Calculated properties

Calculations on a (111)-oriented fluorite-type Al2Cu surface (16.5 Å thick film) with r²SCAN yield an electronic density of states near the Fermi level (within about 0.2 eV) of 0.405 states/eV per atom. With r²SCAN, we obtain for a (101)-oriented LaP2Ru2 surface (#139) (3.8 Å thick film) an electronic density of states near the Fermi level (within about 0.2 eV) of 1.139 states/eV per atom.